r²SCAN+rVV10 predicts that a Cl atom (bonded to 3 W of the surface; one of 3 alike) of reacted PCl3 (split into P (on W) and 3 × Cl (on W)) on bare W(110) (coverage 0.88 per nm²) (remark: other products may be lower) has a shortest bond length Cl-W (to the surface) of 2.48 Å, a longest bond length Cl-W (to the surface) of 2.60 Å and a height above the adsorbate-free surface's top heavy atom of 1.9 Å.